When a neutral Al-site vacancy (V_{Al}) in ordered Ga0.75Al0.25P0.5Sb0.5 (Amm2, #38) (32-atom cell, from the pure elements) is calculated with rMS-RPBEl (remark: doubtful: it includes the strain energy of another functional's geometry), the defect formation energy is 2.47 eV. We ran HSE06 on a neutral Hf-site vacancy (V_{Hf}) (site 2 of 2) in ordered Hf1.5Zr0.5NbN3 (P-6m2, #187) (48-atom cell, from the pure elements) (remark: doubtful: it includes the strain energy of another functional's geometry) and found that its defect formation energy is 3.48 eV. We ran PBEsol on a neutral Cu-on-Pt antisite in Pt2CuGa (I4/mmm) (32-atom cell, from the pure elements) and found that its defect formation energy is 0.67 eV. When a neutral Al-site vacancy (V_{Al}) in SrTiPt2Al (I-4m2, #119) (25-atom cell, from the pure elements) is calculated with HSE06 (remark: doubtful: it includes the strain energy of another functional's geometry), the defect formation energy is 2.41 eV. We ran PBEsol on a neutral Mo-site vacancy (V_{Mo}) (site 1 of 5) in WMo11 (Immm, #71) (24-atom cell, W-rich) and found that its defect formation energy is 3.24 eV. When a neutral N interstitial defect (N_{i}) in Rh2NiAl (P4/mmm, #123) (32-atom cell, from the pure elements) is calculated with HSE06 (remark: doubtful: it includes the strain energy of another functional's geometry), the defect formation energy is 1.59 eV. When a neutral Ti-site vacancy (v_{Ti}) in ordered TiV4Ge0.5Si2.5 (P1, #1) (32-atom cell, from the pure elements) is calculated with r2SCAN, the defect formation energy is 1.52 eV. When neutral interstitial Se (Se_{i}) in ZnInGaSe3Te (P1, #1) (35-atom cell, from the pure elements) is calculated with LDA (remark: doubtful: it includes the strain energy of another functional's geometry), the defect formation energy is 1.03 eV.